Crystal	Space group	System	Theory	Remark	Result
NaSb₃F₁₀	P6₃	neutral Cu interstitial (Cuᵢ), 28-atom host supercell	GGA-PBE	-	net spin magnetization integrated over the cell 1 Bohr magnetons; maximum local spin moment 0.059 Bohr magnetons
Mg2SnSiN4	I-4	Bi substituting for Mg (site 1 of 2), 1 in 8	GGA-PBEsol	doubtful	net spin magnetization integrated over the cell 0.108 Bohr magnetons; maximum local spin moment 0.024 Bohr magnetons
rhombohedral graphite (C)	-	neutral vacancy (VC), 32-atom host supercell	LDA	doubtful: the moment doesn't fit the electron count, so bands are partly filled on this k-mesh	net spin magnetization integrated over the cell 0.724 Bohr magnetons; maximum local spin moment 0.158 Bohr magnetons
ordered In₀.₅Al₀.₅As	R3m	neutral Al on the As site (AlAs) (next to 1 Al and 3 In), 32-atom host supercell	LAK	doubtful	net spin magnetization integrated over the cell 0.209 Bohr magnetons; maximum local spin moment 0.017 Bohr magnetons
cubic TiSrO₃	Pm3̄m	neutral interstitial O (Oᵢ), 40-atom host supercell	GGA-PBEsol	-	net spin magnetization integrated over the cell 2 Bohr magnetons; maximum local spin moment 0.705 Bohr magnetons
As2Te3	-	S substituting for As (6-fold site) in a sheet, 1 in 12	HSE03	-	net spin magnetization integrated over the cell 1 Bohr magnetons; maximum local spin moment 0.192 Bohr magnetons
In2AlGaTe4	P3m1	Si substituting for Al, 1 in 4	rev-vdW-DF2	doubtful: the moment doesn't fit the electron count, so bands are partly filled on this k-mesh	net spin magnetization integrated over the cell 0.731 Bohr magnetons; maximum local spin moment 0.099 Bohr magnetons
alpha-Sr₃P₂O₈	R3̄m	substitutional F on the O site (FO) (2-fold site), 3.12% F doping	GGA-PBEsol	-	net spin magnetization integrated over the cell 1 Bohr magnetons; maximum local spin moment 0.276 Bohr magnetons
Ca4PBiO	I4mm	neutral P vacancy, 35-atom cell	GGA-PBE	doubtful: the moment doesn't fit the electron count, so bands are partly filled on this k-mesh	net spin magnetization integrated over the cell 0.852 Bohr magnetons; maximum local spin moment 0.072 Bohr magnetons
ordered Mg₀.₇₅Zn₀.₂₅O	R3̄m	substitutional F on the O site (FO) (next to 3 Mg and 3 Zn), substituted fraction x = 1/16	mBJ	doubtful	net spin magnetization integrated over the cell 0.125 Bohr magnetons; maximum local spin moment 0.013 Bohr magnetons
GeSi₂N₄	Pm	neutral vacancy on the N sublattice (VN) (site 4 of 8), 28-atom host supercell	PBE+D3(BJ)	doubtful	net spin magnetization integrated over the cell 0.486 Bohr magnetons; maximum local spin moment 0.072 Bohr magnetons
CdZnS2	P3m1	Sb substituting for Cd, 11.1% Sb	optB88-vdW	doubtful: the moment doesn't fit the electron count, so bands are partly filled on this k-mesh	net spin magnetization integrated over the cell 0.750 Bohr magnetons; maximum local spin moment 0.376 Bohr magnetons
Ga₂InN₃	P6₃mc	substitutional Fe on the Ga site (FeGa) (site 1 of 2), substituted fraction x = 1/12	GGA-PBE	-	net spin magnetization integrated over the cell 5 Bohr magnetons; maximum local spin moment 3.441 Bohr magnetons
B2 GaIr	-	substitutional Fe on the Ir site (FeIr), substituted fraction x = 1/16	r²SCAN	doubtful: the moment doesn't fit the electron count, so bands are partly filled on this k-mesh	net spin magnetization integrated over the cell 1.127 Bohr magnetons; maximum local spin moment 1.837 Bohr magnetons
hexagonal La2O3	P-3m1	neutral La vacancy, 30-atom cell	GGA-PBEsol	doubtful	net spin magnetization integrated over the cell 2.995 Bohr magnetons
BeTeO₄	I4̄	substitutional Au on the Be site (AuBe), substituted fraction x = 1/5	GGA-PBEsol	-	net spin magnetization integrated over the cell 1 Bohr magnetons; maximum local spin moment 0.381 Bohr magnetons
cubic spinel Cr₂CdO₄	-	substitutional In on the Cd site (InCd), substituted fraction x = 1/4	r²SCAN	doubtful: the moment doesn't fit the electron count, so bands are partly filled on this k-mesh	net spin magnetization integrated over the cell 24.87 Bohr magnetons; maximum local spin moment 2.985 Bohr magnetons
Al4Se3S	P3m1	Cd substituting for Al (site 2 of 4), 1 in 16	PBE+D3(BJ)	doubtful: the moment doesn't fit the electron count, so bands are partly filled on this k-mesh	net spin magnetization integrated over the cell 0.556 Bohr magnetons; maximum local spin moment 0.022 Bohr magnetons
MoWSSe₃	P3m1	neutral W on the Se site (WSe) (site 2 of 3), 24-atom host supercell	rev-vdW-DF2	-	net spin magnetization integrated over the cell 1.999 Bohr magnetons; maximum local spin moment 1.130 Bohr magnetons
Al₃Ga₂InN₆	P1	neutral vacancy on the N sublattice (VN) (site 1 of 6), 24-atom host supercell	r²SCAN	doubtful	net spin magnetization integrated over the cell 0.374 Bohr magnetons; maximum local spin moment 0.094 Bohr magnetons
ordered Ge₀.₅Si₀.₅O₂	C222₁	substitutional Al on the Ge site (AlGe), substituted fraction x = 1/4	GGA-PBEsol	-	net spin magnetization integrated over the cell 0.999 Bohr magnetons; maximum local spin moment 0.141 Bohr magnetons
cubic CaF₂	-	neutral vacancy on the Ca sublattice (VCa), 24-atom host supercell	GGA-PBEsol	-	net spin magnetization integrated over the cell 2 Bohr magnetons; maximum local spin moment 0.182 Bohr magnetons
ordered Zr₀.₅Ti₀.₅O₂	Pmc2₁	substitutional P on the O site (PO) (next to 1 Ti and 2 Zr), substituted fraction x = 1/16	RPBE	-	net spin magnetization integrated over the cell 1 Bohr magnetons; maximum local spin moment 0.699 Bohr magnetons
1T-HfSe₂	P3̄m1	substitutional Nb on the Hf site (NbHf), substituted fraction x = 1/9	r²SCAN+D3(BJ)	-	net spin magnetization integrated over the cell 1 Bohr magnetons; maximum local spin moment 0.540 Bohr magnetons